Computed values

r2SCAN run on tetragonal intermetallic V4Fe5Al (P4/mmm), (110) face, t_film = 8.0 Å (remark: doubtful) finished: surface energy γ = 2.36 J m-2
r2SCAN run on tetragonal Rb2HgGeSe4 (I-42m), (001) face, t_film = 6.9 Å finished: surface energy γ = 0.58 J m-2
r2SCAN+SOC run on L10 CoNi (P4/mmm), (110) surface, 6.9 Å film (remark: doubtful: it includes the strain energy of another functional's geometry) finished: surface energy γ = 2.51 J m-2
MACE-MPA-0 (machine-learned potential) run on In8Sn3 (C2/m), (100) surface, 10.2 Å film finished: surface energy γ = 0.33 J m-2